Calculated properties

gas-phase reaction La(OiPr)3 + NH3 → La(NH2)(OiPr)2 + iPrOH by ωB97M-V//PBE0-D3(BJ) (remark: not checked against measurements; the saddle lies below the separated products; the reactants first form a complex; the barrier from the reactants' complex may be much higher) => one-step activation enthalpy at 298 K relative to the separated reactants -7.0 kJ/mol, single-step Gibbs energy of the transition state relative to separated reactants at 298 K and 1 bar 40 kJ/mol, single-step Gibbs energy of the transition state relative to separated reactants at 500 K and 1 bar 72 kJ/mol, single-step Gibbs energy of the transition state relative to separated reactants at 700 K and 1 bar 104 kJ/mol
the gas-phase reaction Mg(nPr)2 → MgH(nPr) + propene by ωB97M-V//PBE0-D3(BJ) (remark: not checked against measurements) => one-step activation enthalpy at 298 K 129.4 kJ/mol, single-step Gibbs free energy barrier at 298 K and 1 bar 131 kJ/mol, single-step Gibbs free energy barrier at 500 K and 1 bar 131 kJ/mol, single-step Gibbs free energy barrier at 700 K and 1 bar 131 kJ/mol
gas-phase reaction Ru(C2H5)Cp(CO) + SiF(OH)(OSiH3)2 → RuH(OSiF(OSiH3)2)(C2H5)Cp(CO), second reactant: a molecular model of a silanol beside a fluoride; surface modeled: silica by PW6B95-D3(BJ)//ωB97X-D3(BJ) (remark: not checked against measurements) => singlet TS enthalpy relative to isolated reactants (T = 298 K) 66.1 kJ/mol
gas-phase reaction SnH3(hmds) → SnH2 + SiMe3(NHSiMe3), hmds: bis(trimethylsilyl)amido by r2SCAN-D4//PBE0-D3(BJ) (remark: not checked against measurements) => one-step activation enthalpy at 298 K 175.3 kJ/mol
the gas-phase reaction VEt4 + NH3 → VEt3(NH2) + C2H6 by ωB97M-V//PBE0-D3(BJ) (remark: not checked against measurements; the barrier from the reactants' complex may be much higher) => one-step activation enthalpy at 298 K relative to the separated reactants 74.4 kJ/mol, single-step Gibbs energy of the transition state relative to separated reactants at 298 K and 1 bar 124 kJ/mol, single-step Gibbs energy of the transition state relative to separated reactants at 500 K and 1 bar 157 kJ/mol, single-step Gibbs energy of the transition state relative to separated reactants at 700 K and 1 bar 188 kJ/mol
the gas-phase addition Nb((CH3)3CN)(N(CH3)2)3 + SiH4 → NbH(SiH3NC(CH3)3)(N(CH3)2)3 by r2SCAN-D4//ωB97X-D3(BJ) (remark: not checked against measurements) => singlet TS enthalpy relative to isolated reactants (T = 298 K) 46.7 kJ/mol
gas-phase reaction La(iPr-fmd)3 + H2O → La(OH)(iPr-fmd)2 + HiPr-fmd, iPr-fmd: N,N'-diisopropylformamidinato by PBE0-D3(BJ) (remark: not checked against measurements; the saddle lies below the separated products; the reactants first form a complex; the barrier from the reactants' complex may be much higher) => one-step activation enthalpy at 298 K relative to the separated reactants -59.6 kJ/mol, ΔS_act at 298 K, 1 bar (one step, reactants at infinite separation) -161 J/(mol K)
gas-phase reaction Mo(EtCp)2H2 + H2 → Mo(EtCp)H3 + EtCpH by r2SCAN-D4//PBE0-D3(BJ) (remark: not checked against measurements; the saddle lies below the separated products; the products need a change of spin; oxidative addition wasn't searched) => one-step activation enthalpy at 298 K relative to the separated reactants 260.3 kJ/mol
gas-phase reaction Si(NCO)4 + H2O → Si(NCO)3(OH) + HNCO by ωB97M-V//PBE0-D3(BJ) (remark: not checked against measurements; the barrier from the reactants' complex may be much higher) => one-step activation enthalpy at 298 K relative to the separated reactants 103.3 kJ/mol, single-step Gibbs energy of the transition state relative to separated reactants at 298 K and 1 bar 150 kJ/mol, single-step Gibbs energy of the transition state relative to separated reactants at 500 K and 1 bar 182 kJ/mol, single-step Gibbs energy of the transition state relative to separated reactants at 700 K and 1 bar 213 kJ/mol
gas-phase reaction RuCpEt(CO)2 + HF → RuEtF(CO)2 + CpH by PBE0-D3(BJ) (remark: not checked against measurements; the saddle lies below the separated products; the barrier from the reactants' complex may be much higher) => one-step activation enthalpy at 298 K relative to the separated reactants 91.9 kJ/mol, ΔS_act at 298 K, 1 bar (one step, reactants at infinite separation) -143 J/(mol K)
gas-phase reaction MoOF4 + SiH(NH2)3 → MoH(OSi(NH2)3)F4, second reactant: a molecular model of a hydride on nitride; surface modeled: silicon nitride by CCSD(T)//ωB97X-D3(BJ) (remark: not checked against measurements; another of the model's groups binds in the highest saddle, which may lie too low; its basis overbinds saddles with such heavy atoms, so the barrier is probably too low) => singlet TS enthalpy relative to isolated reactants (T = 298 K) 63.9 kJ/mol
homogeneous gas-phase protolytic reaction between HfI4 and N2H4 producing Hf(NH2NH)I3 and HI by PBE0-D3(BJ)//ωB97X-D3(BJ) (remark: the same calculation in ωB97M-V missed its lab check on activation energies; the saddle lies below the separated products) => singlet TS enthalpy relative to isolated reactants (T = 298 K) -17.7 kJ/mol
the gas-phase reaction Si(nPr)Cl3 + H2O → SiCl3(OH) + C3H8 by CCSD(T)//PBE0-D3(BJ) (remark: not checked against measurements; the barrier from the reactants' complex may be much higher) => one-step activation enthalpy at 298 K relative to the separated reactants 196.7 kJ/mol
gas-phase reaction Ru(cyclo[CHCHCHCHN])(EtCp) + Si(OH)(NH2)3 → Ru(OSi(NH2)3)(EtCp) + cyclo[CHCHCHCHNH], second reactant: a molecular model of a silanol on nitride; surface modeled: silicon nitride by r2SCAN-D4//ωB97X-D3(BJ) (remark: not checked against measurements; the saddle lies below the separated products; another of the model's groups binds in the highest saddle, which may lie too low; part of the path wasn't followed, so the barrier may be higher) => singlet TS enthalpy relative to isolated reactants (T = 298 K) 59.2 kJ/mol
gas-phase abstraction pathway from BBr3 + SiH3 to BBr2 + SiH3Br by r2SCAN-D4//ωB97X-D3(BJ) (remark: the same calculation in ωB97M-V missed its lab check on activation energies; the saddle lies below the separated products) => ΔH‡ (298 K, doublet path, vs. separated reactants) 14.6 kJ/mol
gas-phase oxidative addition Ir(acac)(cod) + H2O → IrH(acac)(cod)(OH), acac: acetylacetonate, cod: 1,5-cyclooctadiene by r2SCAN-D4//ωB97X-D3(BJ) (remark: the same calculation in ωB97M-V missed its lab check on activation energies) => singlet TS enthalpy relative to isolated reactants (T = 298 K) 113.4 kJ/mol
gas-phase reaction Ru(tmm)(CO)2 + SiH3NHSiH3 → RuH(N(SiH3)2)(tmm)(CO)2, second reactant: a molecular model of an imide bridge; surface modeled: silicon nitride; tmm: trimethylenemethane by PW6B95-D3(BJ)//ωB97X-D3(BJ) (remark: not checked against measurements; the saddle lies below the product) => singlet TS enthalpy relative to isolated reactants (T = 298 K) 73.0 kJ/mol
gas-phase reaction BH2N(C(CH3)(NCH3))(CH3) → CH3NC(CH3)NCH2 + BH3 by r2SCAN-D4//PBE0-D3(BJ) (remark: the same calculation in ωB97M-V missed its lab check on main-group barriers; the saddle lies below the separated products) => ΔH‡(298 K), single step 128.5 kJ/mol
gas-phase reaction RuO4 + Si(OH)2(OSiH3)2 → RuO3(OSi(OH)(OSiH3)2)(OH), second reactant: a molecular model of a geminal silanol; surface modeled: silica by r2SCAN-D4//ωB97X-D3(BJ) (remark: not checked against measurements) => singlet TS enthalpy relative to isolated reactants (T = 298 K) 96.7 kJ/mol
the gas-phase reaction Hf(CH3O)3Cp + cyclo[OSiH2OSiH2OSiH2] → Hf(OSiH2OSiH2OSiH2OCH3)(CH3O)2Cp, second reactant: a molecular model of a siloxane ring of three Si; surface modeled: silica by PBE0-D3(BJ)//ωB97X-D3(BJ) (remark: not checked against measurements) => singlet TS enthalpy relative to isolated reactants (T = 298 K) -35.2 kJ/mol
gas-phase reaction ReF6 + NH3 → ReF5(NH2) + HF by PBE0-D3(BJ) (remark: not checked against measurements; spin-orbit coupling is treated only roughly; the barrier from the reactants' complex may be much higher) => one-step activation enthalpy at 298 K relative to the separated reactants 60.4 kJ/mol, ΔS_act at 298 K, 1 bar (one step, reactants at infinite separation) -153 J/(mol K)
gas-phase reaction P(tBu)3 → PH(tBu)2 + Me2C=CH2 by ωB97M(2)//PBE0-D3(BJ) (remark: not checked against measurements) => one-step activation enthalpy at 298 K 284.0 kJ/mol
gas-phase reaction Ti(NEt2)(OMe)3 → TiH(OMe)3 + EtN=CHMe by r2SCAN-D4//PBE0-D3(BJ) (remark: not checked against measurements; the saddle lies below the separated products) => one-step activation enthalpy at 298 K 169.3 kJ/mol
gas-phase reaction Hf(N(CH3)2)3Cp + HOSiH2OSiH2OH → Hf(OSiH2OSiH2OH)(N(CH3)2)3 + CpH, second reactant: a molecular model of a pair of neighbouring silanols; surface modeled: silica by PW6B95-D3(BJ)//ωB97X-D3(BJ) (remark: not checked against measurements; a proton relay through the neighboring OH wasn't searched, and can be far lower; another of the model's groups binds in the highest saddle, which may lie too low) => singlet TS enthalpy relative to isolated reactants (T = 298 K) 14.4 kJ/mol
gas-phase reaction GaH2Et → GaH3 + C2H4 by ωB97M-V//PBE0-D3(BJ) (remark: this method missed its lab check) => one-step activation enthalpy at 298 K 136.9 kJ/mol, single-step Gibbs free energy barrier at 298 K and 1 bar 143 kJ/mol, single-step Gibbs free energy barrier at 500 K and 1 bar 147 kJ/mol, single-step Gibbs free energy barrier at 700 K and 1 bar 150 kJ/mol
gas-phase reaction Sc(OtBu)3 + NH3 → Sc(NH2)(OtBu)2 + tBuOH by r2SCAN-D4//PBE0-D3(BJ) (remark: not checked against measurements; the saddle lies below the separated products; the reactants first form a complex; the barrier from the reactants' complex may be much higher) => one-step activation enthalpy at 298 K relative to the separated reactants -35.4 kJ/mol
gas-phase reaction Co(acac)(CO)2 + H2 → CoH(CO)2 + Hacac, acac: acetylacetonato by ωB97M(2)//PBE0-D3(BJ) (remark: not checked against measurements; the saddle lies below the separated products; a ground state's spin is unsure; oxidative addition wasn't searched) => one-step activation enthalpy at 298 K relative to the separated reactants 98.1 kJ/mol
the gas-phase reaction SiH3N(CH3)2 → HN(CH3)2 + SiH2 by CCSD(T)//PBE0-D3(BJ) (remark: the same calculation in ωB97M-V missed its lab check on main-group barriers) => ΔH‡(298 K), single step 276.2 kJ/mol
gas-phase abstraction Ti(N(CH3)2)4 + H → Ti(CH3NCH2)(N(CH3)2)3 + H2 by ωB97M-V//ωB97X-D3(BJ) (remark: this method missed its lab check on activation energies) => ΔH‡ (298 K, doublet path, vs. separated reactants) 10.0 kJ/mol
the gas-phase reaction SiCl3N(C(CH3)(NCH3))(CH3) → CH3NC(CH3)NCH2 + SiHCl3 by r2SCAN-D4//PBE0-D3(BJ) (remark: the same calculation in ωB97M-V missed its lab check on main-group barriers) => ΔH‡(298 K), single step 232.1 kJ/mol
gas-phase reaction Ru(C2H5)Cp(CO)2 + Si(OH)(NH2)3 → Ru(OSi(NH2)3)Cp(CO)2 + C2H6, second reactant: a molecular model of a silanol on nitride; surface modeled: silicon nitride by ωB97M-V//ωB97X-D3(BJ) (remark: not checked against measurements) => singlet TS enthalpy relative to isolated reactants (T = 298 K) 200.8 kJ/mol
gas-phase reaction MoCp2 + HOSiH2OSiH2OH → MoH(OSiH2OSiH2OH)Cp2, second reactant: a molecular model of a pair of neighbouring silanols; surface modeled: silica by r2SCAN-D4//ωB97X-D3(BJ) (remark: not checked against measurements; a proton relay through the neighboring OH wasn't searched, and can be far lower) => activation enthalpy at 298 K relative to the separated reactants on the triplet surface 40.0 kJ/mol